First-principles data

At the strained cells' levels (r2SCAN, without spin-orbit coupling) level, KLi$_{4}$Mg$_{2}$Bi$_{2}$Sb [R3m] (temperature: 600, bands: hse06, carriers: electrons, doping: 19) shows a deformation potential constant E$_{1}$ for electrons of 1.8 eV.